{"formula": "Sr₂GeO₄ (strontium orthogermanate)", "sg": "I4/mmm, no. 139", "case": "+1% biaxial strain in the (001) plane", "xc": "RS-DDH", "calculated energy band gap [eV]": 5.36}